Calculated properties

[DFT (LDA)] MgHg7S2Te6 (Pm) (remark: doubtful: it includes the strain energy of another functional's geometry): energy of mixing from Mg4STe3 and Hg4STe3 in the R3m structure = -9.389 meV/atom